Formula & Symmetry & Case & Method & Remark & Result \\
\hline
monoclinic ordered Ga$_2$Sb$_{0.5}$P$_{1.5}$As & Cm, No. 8 & (001) biaxial strain, ε = -2% & PBEsol & doubtful: the gap is so narrow that the bands may be crossed or inverted & computed direct band gap 0.644 eV \\
orthorhombic ordered AlP$_{0.25}$As$_{0.75}$ & Pmm2, No. 25 & - & LAK & doubtful & hole effective mass m$_h$* harmonically averaged over directions 0.346 m_e \\
WMo3Te8 & Pm & +3% biaxial strain in the (001) plane, other dimensions held & PBE+D3(BJ) & - & DOS within ~0.4 eV of E$_F$ 0.386 states/eV per atom; strain energy 23.49 meV per atom; mean in-plane stress (negative in compression) 5.018 GPa \\
cubic Sr$_2$AlSbO$_6$ & Fm$\bar{3}$m, No. 225 & - & PBE & - & hole effective mass m$_h$* harmonically averaged over directions 0.960 m_e \\
trigonal CaCd$_2$P$_2$ & P$\bar{3}$m1, No. 164 & - & PBE & - & m$_e$* 0.10 m_e \\
orthorhombic Al$_3$P$_2$N & Cmc2$_1$, No. 36 & - & PBEsol & - & low-frequency dielectric constant 12 \\
monoclinic ordered ZnZr$_{0.5}$Ti$_{0.5}$O$_3$ & C2/m, No. 12 & - & PBEsol & doubtful & hole effective mass m$_h$* harmonically averaged over directions 1.952 m_e \\
hexagonal close-packed rhenium & - & uniaxial strain ∥ [1$\bar{1}$00]: +1.6%, transverse dimensions constant & PBE & doubtful & wavenumber of the lowest-lying optical phonon at the Brillouin zone centre (negative if imaginary) 79.12 1/cm \\
ZrTi4N5 & I4/m & - & r²SCAN+rVV10 & - & DOS within ~0.2 eV of E$_F$ 0.422 states/eV per atom \\
hexagonal Si$_3$P$_4$ & P6$_3$/m, No. 176 & - & PBEsol & - & computed electronic band gap 0.0 eV \\
L11 NiCu & - & (0001) biaxial strain, ε = +1% & LDA & - & mean Fermi velocity ⟨v$_F$⟩ 3.447 10⁵ m/s; maximum spin magnetic moment on a single atom 0.000 μB \\
trigonal SnPb$_2$CGe$_2$ & P3m1, No. 156 & - & rev-vdW-DF2 & - & average volume per atom 25 Å3/atom \\
Lu3Mn2O7 & I4/mmm & - & PBE+U & - & maximum spin magnetic moment on a single atom 4.190 μB \\
trigonal ordered Mg$_{0.4}$Cd$_{0.4}$Hg$_{0.2}$Se & P3m1, No. 156 & - & RPBE & - & hole effective mass m$_h$* harmonically averaged over directions 0.264 m_e \\
MnFeBr$_4$ & - & sheet, using the MnFeCl$_4$ cell parameters & PBEsol+U & - & WF 5.2 eV \\
NiCl2 & - & sheet, +2.4% biaxial strain in its plane & r2SCAN & - & ionization energy 7.5 eV \\